Relaxed structures from a DFT study of Al(CH3)2Cl adsorbed on Al/Ir-terminated IrAl(110) precovered with 15.6 Ir per nm²

They can include metastable forms and reference structures, such as a clean host or a free molecule. Learned potentials proposed many of the starting structures, and made any amorphous part.

A slab (Al33C2ClH6Ir48), relaxed in rev-vdW-DF2 with the first 32 atoms held:
90
Lattice="10.4141 0 0 -3.4714 9.8185 0 0 0 27.5" pbc="T T F"
Ir 0.868 1.227 6
Al 3.471 1.227 6
Ir 6.075 1.227 6
Al 8.678 1.227 6
Al 0 3.682 6
Ir 2.603 3.682 6
Al 5.207 3.682 6
Ir 7.81 3.682 6
Ir -0.868 6.136 6
Al 1.736 6.136 6
Ir 4.339 6.136 6
Al 6.943 6.136 6
Al -1.736 8.591 6
Ir 0.868 8.591 6
Al 3.471 8.591 6
Ir 6.075 8.591 6
Al 0 0 8.126
Ir 2.603 0 8.126
Al 5.207 0 8.126
Ir 7.81 0 8.126
Ir -0.868 2.455 8.126
Al 1.736 2.455 8.126
Ir 4.339 2.455 8.126
Al 6.943 2.455 8.126
Al -1.736 4.909 8.126
Ir 0.868 4.909 8.126
Al 3.471 4.909 8.126
Ir 6.075 4.909 8.126
Ir -2.603 7.364 8.126
Al 0 7.364 8.126
Ir 2.603 7.364 8.126
Al 5.207 7.364 8.126
Ir 0.87 1.241 10.233
Ir 6.071 1.23 10.197
Al 1.749 6.131 10.227
Al -1.75 8.588 10.222
Ir 0.838 8.579 10.207
Al 3.458 8.568 10.194
Ir 6.066 8.579 10.223
Al 3.48 1.237 10.265
Al 8.685 1.25 10.271
Al 0.02 3.683 10.254
Ir 2.625 3.685 10.26
Al 5.237 3.67 10.287
Ir 7.833 3.683 10.282
Ir -0.867 6.139 10.252
Ir 4.36 6.126 10.262
Al 6.952 6.122 10.274
Ir 7.657 0.012 12.222
Ir 4.45 2.399 12.347
Ir 0.903 4.931 12.29
Ir 2.561 7.38 12.281
Ir 7.774 7.422 12.327
Ir -0.967 9.814 12.313
Al 1.59 9.76 12.32
Ir -0.744 2.472 12.396
Al 3.554 4.897 12.443
Ir 6.129 4.876 12.402
Al 6.792 9.796 12.352
Al 1.9 2.465 12.473
Al -1.658 4.921 12.475
Al -0.03 7.368 12.45
Al 5.177 7.378 12.473
Al 7.09 2.535 12.591
Ir 0.922 0.998 14.324
Ir 6.094 0.979 14.284
Ir 8.722 0.883 14.485
Ir 2.556 5.937 14.524
Ir -1.316 8.332 14.54
Ir 1.278 8.375 14.452
Ir 3.916 8.398 14.522
Ir 6.496 8.405 14.482
Ir 1.239 3.641 14.568
Ir 3.803 3.62 14.614
Ir -0.072 5.929 14.554
Ir 7.781 5.914 14.562
Ir 5.118 5.977 14.603
Ir 9.021 3.578 14.701
Ir 6.423 3.695 14.847
Ir 3.485 0.849 14.927
Al 5.355 0.827 16.646
H 1.996 1.717 16.914
C 2.956 1.177 16.956
Cl 6.254 2.908 17.159
H 2.803 0.226 17.486
H 3.596 1.843 17.579
H 1.692 8.5 18.02
C 2.231 9.451 18.148
H 3.307 9.225 18.195
H 5.404 0.078 19.11

A slab (Al33C2ClH6Ir48), relaxed in rev-vdW-DF2 with the first 32 atoms held:
90
Lattice="10.4141 0 0 -3.4714 9.8185 0 0 0 27.5" pbc="T T F"
Ir 0.868 1.227 6
Al 3.471 1.227 6
Ir 6.075 1.227 6
Al 8.678 1.227 6
Al 0 3.682 6
Ir 2.603 3.682 6
Al 5.207 3.682 6
Ir 7.81 3.682 6
Ir -0.868 6.136 6
Al 1.736 6.136 6
Ir 4.339 6.136 6
Al 6.943 6.136 6
Al -1.736 8.591 6
Ir 0.868 8.591 6
Al 3.471 8.591 6
Ir 6.075 8.591 6
Al 0 0 8.126
Ir 2.603 0 8.126
Al 5.207 0 8.126
Ir 7.81 0 8.126
Ir -0.868 2.455 8.126
Al 1.736 2.455 8.126
Ir 4.339 2.455 8.126
Al 6.943 2.455 8.126
Al -1.736 4.909 8.126
Ir 0.868 4.909 8.126
Al 3.471 4.909 8.126
Ir 6.075 4.909 8.126
Ir -2.603 7.364 8.126
Al 0 7.364 8.126
Ir 2.603 7.364 8.126
Al 5.207 7.364 8.126
Ir 0.866 1.23 10.212
Ir 6.077 1.242 10.227
Al 5.231 3.682 10.245
Al 6.956 6.136 10.226
Al -1.76 8.568 10.185
Ir 0.845 8.586 10.229
Al 3.452 8.585 10.212
Ir 6.043 8.586 10.217
Al 3.482 1.247 10.287
Al 8.696 1.237 10.273
Al 0.033 3.663 10.28
Ir 2.632 3.674 10.28
Ir 7.839 3.678 10.255
Ir -0.849 6.134 10.252
Al 1.747 6.117 10.267
Ir 4.344 6.137 10.251
Ir -1.044 9.789 12.233
Ir 6.121 4.925 12.286
Ir 2.57 7.407 12.307
Ir 7.756 7.392 12.288
Ir 4.225 9.803 12.292
Ir -0.761 2.411 12.387
Ir 4.5 2.486 12.398
Ir 0.919 4.847 12.38
Al -1.643 4.917 12.38
Al 1.58 9.794 12.371
Al 6.764 9.753 12.39
Al 7.109 2.448 12.464
Al 3.555 4.91 12.461
Al -0.006 7.343 12.465
Al 5.202 7.356 12.461
Al 1.893 2.49 12.567
Ir 0.962 0.939 14.301
Ir 3.59 0.852 14.448
Ir 6.217 0.936 14.356
Ir 7.772 5.839 14.482
Ir 2.587 5.879 14.541
Ir 3.952 8.293 14.48
Ir 6.602 8.275 14.549
Ir -1.21 8.382 14.486
Ir 1.356 8.363 14.493
Ir 6.441 3.582 14.564
Ir -0.076 5.933 14.595
Ir 5.151 5.873 14.564
Ir 3.827 3.548 14.694
Ir 9.012 3.612 14.677
Ir 1.247 3.647 14.784
Ir 8.808 0.762 14.863
H 6.313 8.455 16.452
C 5.898 9.528 16.613
Al 9.283 2.342 16.738
Cl 1.132 2.699 17.073
H 10.176 0.13 17.24
H 5.003 9.324 17.22
H 7.31 2.232 18.353
C 8.378 2.472 18.465
H 8.462 3.496 18.859
H 8.817 1.786 19.206

A slab (Al33C2ClH6Ir48), relaxed in rev-vdW-DF2 with the first 32 atoms held:
90
Lattice="10.4141 0 0 -3.4714 9.8185 0 0 0 27.5" pbc="T T F"
Ir 0.868 1.227 6
Al 3.471 1.227 6
Ir 6.075 1.227 6
Al 8.678 1.227 6
Al 0 3.682 6
Ir 2.603 3.682 6
Al 5.207 3.682 6
Ir 7.81 3.682 6
Ir -0.868 6.136 6
Al 1.736 6.136 6
Ir 4.339 6.136 6
Al 6.943 6.136 6
Al -1.736 8.591 6
Ir 0.868 8.591 6
Al 3.471 8.591 6
Ir 6.075 8.591 6
Al 0 0 8.126
Ir 2.603 0 8.126
Al 5.207 0 8.126
Ir 7.81 0 8.126
Ir -0.868 2.455 8.126
Al 1.736 2.455 8.126
Ir 4.339 2.455 8.126
Al 6.943 2.455 8.126
Al -1.736 4.909 8.126
Ir 0.868 4.909 8.126
Al 3.471 4.909 8.126
Ir 6.075 4.909 8.126
Ir -2.603 7.364 8.126
Al 0 7.364 8.126
Ir 2.603 7.364 8.126
Al 5.207 7.364 8.126
Ir 0.859 1.231 10.2
Ir 6.076 1.234 10.218
Ir -0.855 6.129 10.246
Al -1.756 8.568 10.203
Ir 0.843 8.587 10.227
Al 3.465 8.591 10.216
Ir 6.056 8.577 10.22
Al 3.479 1.248 10.258
Al 8.678 1.232 10.267
Al 0.02 3.67 10.266
Ir 2.625 3.691 10.263
Al 5.24 3.683 10.27
Ir 7.835 3.672 10.27
Al 1.756 6.143 10.254
Ir 4.355 6.136 10.262
Al 6.951 6.111 10.256
Ir 2.435 0.023 12.247
Ir 7.704 0.027 12.299
Ir 0.901 4.922 12.304
Ir 2.6 7.424 12.311
Ir 7.778 7.366 12.291
Al 1.593 9.777 12.346
Ir -0.768 2.414 12.358
Ir 4.465 2.433 12.356
Al -1.656 4.905 12.45
Al 3.557 4.909 12.45
Ir 6.141 4.862 12.382
Al 6.797 9.778 12.355
Al 1.867 2.485 12.469
Al -0.008 7.381 12.451
Al 5.19 7.367 12.462
Al 7.106 2.519 12.609
Ir 0.982 0.967 14.338
Ir 6.125 1.015 14.35
Ir 6.544 8.364 14.446
Ir 3.58 0.854 14.494
Ir 2.646 5.933 14.547
Ir -1.233 8.376 14.503
Ir 1.348 8.38 14.48
Ir 3.893 3.594 14.635
Ir 1.322 3.68 14.586
Ir 9.102 3.655 14.635
Ir 0.016 5.963 14.573
Ir 5.193 5.978 14.595
Ir 7.858 5.958 14.561
Ir 3.969 8.379 14.577
Ir 8.797 0.877 14.77
Ir 6.52 3.723 14.838
H 0.768 1.232 16.275
C -0.369 1.133 16.461
Al 7.132 0.803 16.616
H -0.57 2.076 16.996
H 9.996 0.266 17.138
Cl 6.682 2.997 17.185
H 3.881 8.525 18.067
C 3.553 9.559 18.25
H 2.514 9.529 18.613
H 7.647 0.173 19.048

A slab (Al33C2ClH6Ir48), relaxed in rev-vdW-DF2 with the first 32 atoms held:
90
Lattice="10.4141 0 0 -3.4714 9.8185 0 0 0 27.5" pbc="T T F"
Ir 0.868 1.227 6
Al 3.471 1.227 6
Ir 6.075 1.227 6
Al 8.678 1.227 6
Al 0 3.682 6
Ir 2.603 3.682 6
Al 5.207 3.682 6
Ir 7.81 3.682 6
Ir -0.868 6.136 6
Al 1.736 6.136 6
Ir 4.339 6.136 6
Al 6.943 6.136 6
Al -1.736 8.591 6
Ir 0.868 8.591 6
Al 3.471 8.591 6
Ir 6.075 8.591 6
Al 0 0 8.126
Ir 2.603 0 8.126
Al 5.207 0 8.126
Ir 7.81 0 8.126
Ir -0.868 2.455 8.126
Al 1.736 2.455 8.126
Ir 4.339 2.455 8.126
Al 6.943 2.455 8.126
Al -1.736 4.909 8.126
Ir 0.868 4.909 8.126
Al 3.471 4.909 8.126
Ir 6.075 4.909 8.126
Ir -2.603 7.364 8.126
Al 0 7.364 8.126
Ir 2.603 7.364 8.126
Al 5.207 7.364 8.126
Ir 0.871 1.232 10.223
Ir 6.069 1.228 10.206
Al 6.961 6.137 10.245
Al -1.741 8.595 10.216
Ir 0.842 8.582 10.225
Al 3.446 8.561 10.197
Ir 6.048 8.585 10.218
Al 3.472 1.239 10.269
Al 8.691 1.247 10.261
Al 0.045 3.688 10.277
Ir 2.632 3.675 10.273
Al 5.232 3.666 10.26
Ir 7.845 3.686 10.264
Ir -0.858 6.139 10.264
Al 1.741 6.109 10.252
Ir 4.353 6.128 10.251
Ir 4.181 9.809 12.239
Ir 2.486 0.062 12.336
Ir 6.121 4.906 12.302
Ir -2.62 7.422 12.293
Ir 2.553 7.367 12.294
Al 1.577 9.765 12.35
Al 6.793 9.784 12.331
Ir -0.727 2.45 12.369
Ir 4.447 2.422 12.374
Al -1.618 4.912 12.446
Ir 0.973 4.891 12.397
Al 5.194 7.366 12.45
Al 7.09 2.476 12.453
Al 3.573 4.898 12.457
Al -0.025 7.375 12.474
Al 1.902 2.549 12.638
Ir 6.152 0.974 14.284
Ir 0.887 1.028 14.352
Ir 8.742 0.858 14.486
Ir 2.61 5.926 14.541
Ir 7.814 5.898 14.513
Ir -1.265 8.368 14.537
Ir 1.322 8.376 14.47
Ir 3.946 8.369 14.493
Ir 6.536 8.389 14.452
Ir 6.499 3.636 14.582
Ir 9.089 3.586 14.645
Ir 5.183 5.935 14.558
Ir -0.059 5.997 14.624
Ir 3.545 0.87 14.7
Ir 3.848 3.633 14.661
Ir 1.259 3.733 15.04
Al 1.82 1.746 16.584
Cl 4.024 1.272 17.088
C 1.388 4.027 17.168
H 1.587 5.104 17.261
H 0.419 3.799 17.635
H 2.196 3.559 17.773
H -0.283 1.172 17.939
C 0.786 0.932 18.037
H -2.575 9.656 17.98
H 1.139 1.264 19.026

A slab (Al33C2ClH6Ir48), relaxed in rev-vdW-DF2 with the first 32 atoms held:
90
Lattice="10.4141 0 0 -3.4714 9.8185 0 0 0 27.5" pbc="T T F"
Ir 0.868 1.227 6
Al 3.471 1.227 6
Ir 6.075 1.227 6
Al 8.678 1.227 6
Al 0 3.682 6
Ir 2.603 3.682 6
Al 5.207 3.682 6
Ir 7.81 3.682 6
Ir -0.868 6.136 6
Al 1.736 6.136 6
Ir 4.339 6.136 6
Al 6.943 6.136 6
Al -1.736 8.591 6
Ir 0.868 8.591 6
Al 3.471 8.591 6
Ir 6.075 8.591 6
Al 0 0 8.126
Ir 2.603 0 8.126
Al 5.207 0 8.126
Ir 7.81 0 8.126
Ir -0.868 2.455 8.126
Al 1.736 2.455 8.126
Ir 4.339 2.455 8.126
Al 6.943 2.455 8.126
Al -1.736 4.909 8.126
Ir 0.868 4.909 8.126
Al 3.471 4.909 8.126
Ir 6.075 4.909 8.126
Ir -2.603 7.364 8.126
Al 0 7.364 8.126
Ir 2.603 7.364 8.126
Al 5.207 7.364 8.126
Ir 0.868 1.239 10.226
Ir 6.069 1.232 10.218
Ir -0.865 6.143 10.248
Al 1.749 6.14 10.225
Al 6.953 6.14 10.243
Al -1.749 8.589 10.206
Ir 0.838 8.593 10.228
Al 3.446 8.561 10.2
Ir 6.058 8.582 10.215
Al 3.491 1.257 10.301
Al 8.691 1.252 10.266
Al 0.014 3.679 10.255
Ir 2.627 3.688 10.261
Al 5.213 3.661 10.282
Ir 7.827 3.684 10.273
Ir 4.338 6.13 10.251
Ir 4.193 9.809 12.216
Ir 2.47 -0.001 12.321
Ir 0.902 4.936 12.276
Ir 6.088 4.939 12.291
Ir 2.544 7.358 12.31
Ir 7.785 7.425 12.308
Ir -0.749 2.464 12.403
Al 1.876 2.467 12.43
Al 1.566 9.788 12.361
Al 6.776 9.778 12.357
Ir 4.417 2.484 12.466
Al 7.054 2.458 12.485
Al -1.665 4.891 12.459
Al -0.032 7.355 12.467
Al 5.174 7.372 12.453
Al 3.538 4.878 12.575
Ir 6.138 0.924 14.34
Ir 0.901 1.012 14.305
Ir 8.744 0.836 14.496
Ir 1.27 3.624 14.529
Ir 7.751 5.854 14.518
Ir -1.3 8.329 14.508
Ir 6.508 8.333 14.487
Ir 1.3 8.367 14.467
Ir 3.91 8.405 14.497
Ir 6.384 3.636 14.587
Ir -0.097 5.858 14.568
Ir 5.13 5.946 14.571
Ir 2.537 5.991 14.588
Ir 8.979 3.535 14.714
Ir 3.469 0.864 14.754
Ir 3.749 3.644 15.081
Al 5.245 2.08 16.471
C 3.656 4.365 17.079
H 2.98 5.233 17.144
Cl 3.524 0.652 17.151
H 4.637 4.686 17.461
H 3.24 3.573 17.723
H 7.026 3.177 17.962
C 6.346 2.32 18.078
H 6.959 1.417 18.225
H 5.72 2.473 18.97

A slab (Al32Ir48), relaxed in rev-vdW-DF2 with the first 32 atoms held:
80
Lattice="10.4141 0 0 -3.4714 9.8185 0 0 0 27.5" pbc="T T F"
Ir 0.868 1.227 6
Al 3.471 1.227 6
Ir 6.075 1.227 6
Al 8.678 1.227 6
Al 0 3.682 6
Ir 2.603 3.682 6
Al 5.207 3.682 6
Ir 7.81 3.682 6
Ir -0.868 6.136 6
Al 1.736 6.136 6
Ir 4.339 6.136 6
Al 6.943 6.136 6
Al -1.736 8.591 6
Ir 0.868 8.591 6
Al 3.471 8.591 6
Ir 6.075 8.591 6
Al 0 0 8.126
Ir 2.603 0 8.126
Al 5.207 0 8.126
Ir 7.81 0 8.126
Ir -0.868 2.455 8.126
Al 1.736 2.455 8.126
Ir 4.339 2.455 8.126
Al 6.943 2.455 8.126
Al -1.736 4.909 8.126
Ir 0.868 4.909 8.126
Al 3.471 4.909 8.126
Ir 6.075 4.909 8.126
Ir -2.603 7.364 8.126
Al 0 7.364 8.126
Ir 2.603 7.364 8.126
Al 5.207 7.364 8.126
Ir 0.861 1.236 10.217
Ir 6.068 1.236 10.217
Al 1.754 6.135 10.238
Al 6.961 6.135 10.239
Al -1.766 8.566 10.198
Ir 0.835 8.589 10.23
Al 3.441 8.566 10.198
Ir 6.043 8.589 10.23
Al 3.481 1.245 10.286
Al 8.688 1.245 10.286
Al 0.035 3.681 10.255
Ir 2.639 3.682 10.269
Al 5.243 3.68 10.255
Ir 7.846 3.682 10.27
Ir -0.853 6.133 10.254
Ir 4.354 6.133 10.255
Ir 0.926 4.927 12.31
Ir 6.132 4.927 12.311
Ir 2.564 7.373 12.314
Ir 7.771 7.373 12.314
Ir -1.049 9.788 12.257
Ir 4.157 9.788 12.257
Ir -0.713 2.477 12.395
Ir 4.493 2.476 12.394
Al 1.557 9.772 12.374
Al 6.764 9.772 12.374
Al 1.905 2.47 12.472
Al 7.112 2.471 12.474
Al -1.639 4.905 12.472
Al 3.568 4.904 12.471
Al -0.018 7.362 12.474
Al 5.19 7.362 12.474
Ir 0.972 0.971 14.315
Ir 6.179 0.971 14.315
Ir 3.581 0.859 14.482
Ir 8.787 0.86 14.48
Ir 1.348 8.35 14.508
Ir -1.237 8.392 14.511
Ir 3.97 8.392 14.511
Ir 6.554 8.351 14.508
Ir 1.267 3.63 14.602
Ir 6.474 3.631 14.604
Ir -0.025 5.929 14.59
Ir 2.611 5.891 14.553
Ir 5.181 5.93 14.59
Ir 7.818 5.892 14.555
Ir 3.848 3.57 14.693
Ir 9.054 3.571 14.693
